Calculated properties

At the r2SCAN level, Ca1 Mg1 O7 Si2 Sr1 (P2_1, no. 4) shows a mean Bader effective charge Q_B of Sr of 1.67 e, a mean Bader effective charge Q_B of Ca of 1.66 e, a mean Bader effective charge Q_B of Mg of 1.75 e, a mean Bader effective charge Q_B of Si of 3.30 e and a mean Bader effective charge Q_B of O of -1.67 e.
At the r2SCAN level, As2 Ni1 Y1 (P4/nmm, no. 129) shows a mean Bader effective charge Q_B of Y of 1.74 e, a mean Bader effective charge Q_B of Ni of -0.08 e and a mean Bader effective charge Q_B of As of -0.83 e.
According to r2SCAN, Al2 Hf3 Pd3 (P6_3/mcm, no. 193) has a mean Bader effective charge Q_B of Hf of 1.40 e, a mean Bader effective charge Q_B of Pd of -2.18 e and a mean Bader effective charge Q_B of Al of 1.16 e.
According to r2SCAN, Al1 La2 Pd4 Sn1 (P-3m1, no. 164) has a mean Bader effective charge Q_B of La of 1.57 e, a mean Bader effective charge Q_B of Pd of -1.10 e, a mean Bader effective charge Q_B of Al of 1.15 e and a mean Bader effective charge Q_B of Sn of 0.10 e.
At the r2SCAN level, Nb2 Ni1 Si2 (C2/m, no. 12) shows a mean Bader effective charge Q_B of Nb of 1.04 e, a mean Bader effective charge Q_B of Ni of -0.93 e and a mean Bader effective charge Q_B of Si of -0.57 e.
According to r2SCAN, Ag1 Sc2 Ta1 (P4/mmm, no. 123) has a mean Bader effective charge Q_B of Sc of 1.35 e, a mean Bader effective charge Q_B of Ta of -1.46 e and a mean Bader effective charge Q_B of Ag of -1.24 e.
At the r2SCAN level, As2 Br1 Gd5 O10 (C2/m, no. 12) shows a mean Bader effective charge Q_B of Gd of 2.17 e, a mean Bader effective charge Q_B of As of 1.72 e, a mean Bader effective charge Q_B of O of -1.35 e and a mean Bader effective charge Q_B of Br of -0.75 e.
According to r2SCAN, Al1 Ni5 Sc6 (Cmmm, no. 65) has a mean Bader effective charge Q_B of Sc of 1.46 e, a mean Bader effective charge Q_B of Ni of -1.58 e and a mean Bader effective charge Q_B of Al of -0.88 e.
At the r2SCAN level, Mg3Ag4Zn2In2 (P-3m1) shows a mean Bader effective charge Q_B of Mg of 1.53 e, a mean Bader effective charge Q_B of Ag of -1.00 e, a mean Bader effective charge Q_B of Zn of -0.33 e and a mean Bader effective charge Q_B of In of 0.04 e.
At the r2SCAN level, Nb3IrN (Cmcm) shows a mean Bader effective charge Q_B of Nb of 1.24 e, a mean Bader effective charge Q_B of Ir of -1.91 e and a mean Bader effective charge Q_B of N of -1.80 e.
At the r2SCAN level, Ca1 Fr1 H3 (Pm-3m, no. 221) shows a mean Bader effective charge Q_B of Fr of 0.75 e, a mean Bader effective charge Q_B of Ca of 1.52 e and a mean Bader effective charge Q_B of H of -0.76 e.
According to r²SCAN+rVV10, As2 La1 Sb1 (Cm, no. 8) has a mean Bader effective charge Q_B of La of 1.65 e, a mean Bader effective charge Q_B of Sb of 0.26 e and a mean Bader effective charge Q_B of As of -0.96 e.
According to r2SCAN, Au3 Ir1 Sr6 (P2_1/c, no. 14) has a mean Bader effective charge Q_B of Sr of 1.25 e, a mean Bader effective charge Q_B of Ir of -2.41 e and a mean Bader effective charge Q_B of Au of -1.70 e.
At the r2SCAN level, BaSrNb4O12 (P4/mmm) shows a mean Bader effective charge Q_B of Ba of 1.59 e, a mean Bader effective charge Q_B of Sr of 1.66 e, a mean Bader effective charge Q_B of Nb of 2.90 e and a mean Bader effective charge Q_B of O of -1.24 e.
According to r2SCAN, Co3 Sc2 Zn1 (R-3m, no. 166) has a mean Bader effective charge Q_B of Sc of 1.47 e, a mean Bader effective charge Q_B of Co of -0.78 e and a mean Bader effective charge Q_B of Zn of -0.61 e.
According to r²SCAN+rVV10, As14 Ba3 (P2_1/c, no. 14) has a mean Bader effective charge Q_B of Ba of 1.41 e and a mean Bader effective charge Q_B of As of -0.30 e.